Computed values

crystal, space group, system, theory, result
ordered Rb0.5Li0.5Br, #71, uniaxial [100] strain of -1.5%, DD-r²SCANH, computed minimum direct band gap 7.337 eV
Mg2HfTiO6, #146, -, HSE, computed minimum direct band gap 5.498 eV
PNO, #24, -, DD-r²SCANH, computed minimum direct band gap 8.937 eV
Cs2TiSe3, #63, constrained to the Cs2ZrSe3 lattice, HSE, computed minimum direct band gap 2.169 eV
ZnCN2, I-4m2, -, M06-SX, computed minimum direct band gap 4.950 eV
AgAl2O3Br, Cm, -, HSE, computed minimum direct band gap 1.955 eV; modulus of rigidity (Hill average) 21.88 GPa; E_Hill 58.90 GPa; Hill-averaged Poisson ratio 0.346; longitudinal sound speed in the polycrystalline material 4.559 km/s; aggregate shear-wave velocity V_S 2.211 km/s
GaAl5As6, #25, -, r²SCAN, computed minimum direct band gap 1.772 eV
Ba3CaTa2O9, P-3m1, +3% shear strain between [1-100] and [11-20], DSH, computed minimum direct band gap 6.287 eV